At the rev-vdW-DF2 level, the reaction step RhCl(PF3)2* + Al(CH3CH(CH2)CH3)2* → Rh(PF3)2* + Al(CH3CH(CH2)CH3)2Cl* on RhAl(110) with both Al and Rh in the terminating layer (remark: this method puts whole depositions too far uphill; an adsorbate has partly split) shows a reaction energy with each species adsorbed separately of -0.82 eV.
According to r2SCAN ΔSCF on r2SCAN+rVV10 geometries, a C atom (bonded to H and 2 C) of intact adsorbed acetylacetone (enol) on am-Al2O3 with a surface OH concentration of 7.2 per nm² (adsorbed at a surface density of 0.90 × 10¹⁴ per cm²) (remark: not checked against measurements; one small patch, and a learned potential made the glass; the surface is metastable, as it has a lower form) has a C 1s core-level shift (CLS) referenced to the C with H and 2 C as bonded neighbors in an isolated Hacac molecule of 0.29 eV, an initial-state part of the C 1s shift (relative to C bonded to H and 2 C in gaseous Hacac) of 1.12 eV and a final-state (screening) part of the C 1s shift (relative to C bonded to H and 2 C in gaseous Hacac) of -0.83 eV.